DFT results

According to r2SCAN+rVV10, trigonal GaGeTe [P$\bar{3}$m1] has a formation enthalpy of -0.28 eV per atom.

According to DFT-r2SCAN, hexagonal CsRbKP [P6$_{3}$mc] has a formation enthalpy of -0.32 eV per atom.

At the r2SCAN+rVV10 level, orthorhombic Cu$_{3}$BeI$_{5}$ [C222] shows a formation enthalpy of -0.32 eV per atom.

According to r2SCAN+U, BaLa2NiO5 [Immm] has a formation enthalpy of -3.01 eV per atom.

According to DFT-r2SCAN, MoCrBH [P4/mbm] has a formation enthalpy of -0.12 eV per atom.

According to r2SCAN+rVV10, TlAuS3 [C2/c] has a formation enthalpy of -0.14 eV per atom.

According to r2SCAN+U, monoclinic NiFe$_{3}$O$_{5}$F [P2$_{1}$/c] has a formation enthalpy of -1.73 eV per atom.

According to r2SCAN+rVV10, cubic Ca$_{3}$NF$_{3}$ [Pm$\bar{3}$m] has a formation enthalpy of -3.12 eV per atom.